orthorhombic NiSi (space group Pnma), interstitial P (P_i) diffusion, host Si pushed off its site and replaced by P in the relaxed initial state by r2SCAN+rVV10 on rescaled r2SCAN geometries (remark: not checked against measurements; the lowest interstitial has a host atom off its site, which may take a high barrier to reach; in the undisturbed crystal it would dissolve less, bind to vacancies much more strongly and perhaps move faster; reaching this path from the most stable site may cost more) => migration barrier for diffusion along [010] (without zero-point energy) 1.62 eV, migration barrier for diffusion along [010] (with zero-point energy from r2SCAN) 1.61 eV
siloxane-terminated α-quartz SiO2(0001), band of the symmetric C-H stretch of CH3 bonded to N (2 modes per cell) at the reacting site after the step SiMe3(NMe2) → SiMe3* + NMe2*, slab model with a cell area of 1.4 nm² by r2SCAN+rVV10 (remark: the product may have lower forms) => mean length of the stretching bonds 1.098 Å, Cartesian force constant between the bond's two atoms (along the bond) 28.3 eV/Å²